Q: What does MACE-MPA-0 (machine-learned potential) give for Pt3PdSe8 [R-3]?
A: The formation energy is -0.24 eV/atom.

Task: estimate the optB88-vdW result for the (010) ordered Zr0.5Ti0.5Si2 surface [Amm2] (7.2 Å thin film).
Answer: E_vac − EF 4.62 eV

Q: What does SevenNet-l3i5 (machine-learned potential) give for Sc4AlGa3O12 [R3]?
A: The mean atomic volume is 10.8 A^3/atom.

Q: What does DFT (PBEsol) give for the (110) surface of TiCoCuAl [P4mm] (5.9 Å film)?
A: The E_vac − EF is 4.28 eV.

Q: What does DFT (PBE) give for ordered In0.5Al0.5N [Pmc2_1]?
A: The computed bandgap is 1.25 eV.
Experimentally, In0.5Al0.5N (alloy, wurtzite, P63mc) has an optical gap of 2.56 eV (film, sputtered on sapphire, degenerate n-type 10^20-10^21 cm-3, Burstein-Moss shifted).

Q: What does DFT (LDA) give for a neutral vacant selenium site (VSe) (site 2 of 3) in WMo3S5Se3 [P3m1] (relative to the pure elements, supercell of 36 atoms) (remark: doubtful: it includes the strain energy of another functional's geometry)?
A: The ΔEf is 2.91 eV.

Task: estimate the r2SCAN+D4 result for the (11-20) HgCdSTe surface [P3m1] (6.7 Å thin film).
Answer: ionization energy 5.82 eV

Task: estimate the DFT (PBE) result for the (10-10) surface of PbCdTe2 [R-3m] (3.9 Å film).
Answer: nearest-neighbor distance averaged over all atoms 2.858 angstrom, slab thickness between the outermost nuclei 3.892 angstrom and shortest interatomic distance 2.666 angstrom